First-principles data

r2SCAN meta-GGA predicts that F diffusion along the bcc-W Σ13 (510)[001] symmetrical tilt grain boundary (remark: this method missed its lab check) has a relative energy of substitutional F, referenced to the most stable F state there of 0.15 eV and an energy of the F interstitial relative to the lowest-energy F configuration there of 0.00 eV.